Formula; Space group; System; Functional; Result
C11H8ClN3O; P-1; -; r2SCAN+rVV10; mean electron effective mass 5.40 electron masses
Ca2NAt; R-3m; -; r2SCAN shifted to the HSE06 gap; "refractive index at 589 nm (across c) 2.54; refractive index at 589 nm (along c) 2.60"
Pd6Ca2Ge; C2/m; -; r²SCAN; "unscreened plasma energy of free electrons 3.63 eV; least unscreened plasma energy over polarisations 3.26 eV; plasmonic quality −ε1/ε2 at 633 nm 0.31; sunlight absorbed by an opaque piece 39 %; daylight through a 10 nm film 29 %; width of hyperbolic range 0.00 eV"
CdCeRbTe3; Cmcm; -; r2SCAN+rVV10; "nearest neighbours (Cd–Te) 2.80 Å; nearest neighbours (Ce–Te) 3.21 Å; nearest neighbours (Rb–Te) 3.66 Å"
TiTlCsO3; Cmcm; -; r2SCAN shifted to the HSE06 gap; "onset of direct absorption at 1 per μm 4.47 eV; calculated onset above band gap 0.43 eV; onset of direct absorption at 10 per μm 4.72 eV; direct absorption at 589 nm 0.00 per μm; efficiency of an ideal solar cell 0.5 μm thick by direct absorption 0.0 %"
Rb2ReO2F4; Cmc21; -; r2SCAN shifted to the HSE06 gap; "refractive index at long wavelengths 1.67; electronic permittivity 2.79; refractive index at 589 nm 1.73; birefringence at long wavelengths 0.239; birefringence at 589 nm 0.345; onset of direct absorption at 1 per μm 2.37 eV"
LaCuGa; Pnma; -; r²SCAN; "nearest neighbours (Cu–Ga) 2.54 Å; nearest neighbours (La–Cu) 3.03 Å"
Mn2Co3Zn3; Pmmm; -; r²SCAN; states at the Fermi level 0.29 per eV per atom
Al4Ga2La; Cmmm; -; r²SCAN; "states at the Fermi level per eV per atom of its element (La 5d) 0.70; states at the Fermi level per eV per atom of its element (La 4f) 0.14; states at the Fermi level per eV per atom of its element (Ga 4s) 0.042; states at the Fermi level per eV per atom of its element (Ga 4p) 0.39; states at the Fermi level per eV per atom of its element (Al 3p) 0.25"
SnTlSrNa; F-43m; tin-119 Mössbauer spectra; r²SCAN; "isomer shift against CaSnO3 or SnO2 (Sn) 2.17 mm/s; quadrupole splitting (Sn) 0.00 mm/s"
BiTi2Se6; C2/m; -; r2SCAN+rVV10; resistivity times mean free path along worst axis 105 ×10⁻¹⁶ Ω m²
MgEuRb2Sb2; P-4m2; -; r2SCAN+rVV10; "band centre from the valence band top (filled shells, Sb 5s) -9.03 eV; electrons per atom (filled shells, Sb 5p) 4.3; band centre from the valence band top (filled shells, Sb 5p) -2.10 eV"